Simulation summary

1. F-43m zinc telluride (110) on top of Fm-3m sodium selenide (111): r2SCAN+rVV10 work of interfacial separation 0.197 J m-2, minimum distance across the interface d_min 3.12 Å, interface dipole potential 0.269 eV
2. cubic barium iridium oxide Ba2Ir3O9(111) (I23): r2SCAN meta-GGA γ_surf 1.10 J m-2
3. Pm-3m TmTl(100) on Fd-3m ZnGa2O4(100): r2SCAN+rVV10 minimum distance across the interface d_min 2.04 Å, interface dipole potential -1.84 eV
4. Fm-3m niobium carbide (100) on top of P2_1/c tricalcium tungstate (10-1): r2SCAN+rVV10 (remark: this method failed a lab check: work of separation) work of interfacial separation 1.70 J m-2
5. Pnma titanium monosilicide (110)/F-43m LuNiSb(110): r2SCAN+rVV10 with HSE06 band edges (remark: this method failed a lab check: a barrier's change between two metals on one substrate) n-SBH 0.230 eV, p-SBH 0.114 eV
6. bilayer with gallium telluride on top of hafnium disulfide: r2SCAN+rVV10 with HSE06 band edges conduction band offset of GaTe with respect to HfS2 1.29 eV
7. Fm-3m gold(100) on top of Pmn2_1 Te2SO7(010): r2SCAN+rVV10 (remark: this method failed a lab check: work of separation) work of interfacial separation 0.174 J m-2
8. indium arsenide/AlxGa1−xSb (x = 0.5625) heterostructure, (001) orientation, at the in-plane lattice constant of GaSb: HSE06 with spin–orbit coupling conduction band offset of Al0.5625Ga0.4375Sb with respect to InAs 1.33 eV, valence band offset of InAs with respect to Al0.5625Ga0.4375Sb -0.359 eV, theoretical energy gap of InAs 0.263 eV, theoretical energy gap of Al0.5625Ga0.4375Sb 1.23 eV
9. R-3m strontium nitride bromide (10-14) on top of Pmn2_1 copper zinc silicon sulfide (010): r2SCAN+rVV10 work of interfacial separation 0.717 J m-2, minimum distance across the interface d_min 1.81 Å, interface dipole potential -1.36 eV
10. Fd-3m ZrMo2(100) on Pnma Sb2S3(100): r2SCAN+rVV10 with HSE06 band edges (remark: this method failed a lab check: a barrier's change between two metals on one substrate) n-SBH 1.04 eV, p-SBH 0.746 eV
11. tantalum(110) on alumina(0001) (corundum structure): r2SCAN+rVV10 (remark: this method failed a lab check: a work of adhesion's change between two substrates) work of separation (WoS) 1.73 J m-2, W_ad (capped at 2γ_metal) 1.73 J m-2, wetting angle 113 degrees
12. P63/mmc Ti2InN(0001) on P6422 TaSi2(0001): r2SCAN+rVV10 work of interfacial separation 4.94 J m-2, minimum distance across the interface d_min 2.45 Å, contact potential difference Φ(Ti2InN) − Φ(TaSi2) 0.601 eV